Calculated properties

crystal & symmetry & theory & 4d orbital population per Pd atom (occupied states) & palladium 4d band centre (filled states only, Fermi level at zero) [eV] & 5d orbital population per Pt atom (occupied states) & platinum 5d band centre (filled states only, Fermi level at zero) [eV] & 5d orbital population per Au atom (occupied states) & gold 5d band centre (filled states only, Fermi level at zero) [eV] \\
\hline
intermetallic Pd$_5$Pt$_4$Au & P4/mmm, #123 & r2SCAN & 9.3 & -2.67 & 8.9 & -3.10 & 9.7 & -4.08 \\